Q: What does r²SCAN give for a Zn atom (with a share of the trapped electrons; neighbours O at 1.96, 2.02 and 2.05 Å; nearest metal Ga at 2.34 Å; 2.4 Å from the defect) at interstitial H (charge -1; as a hydroxyl; nearest metals Zn at 2.4 Å, Zn at 2.5 Å, Zn at 2.6 Å, In at 2.6 Å and Ga at 2.8 Å) in amorphous InGaZnO4 (remark: a learned potential made the glass; it may ionize in a larger cell; metals trap two of the electrons, and in HSE06 such forms are almost never as stable as charge +1)?
A: The excess s-electron population in the atomic sphere over that of the same atom in the absence of the defect is 0.06.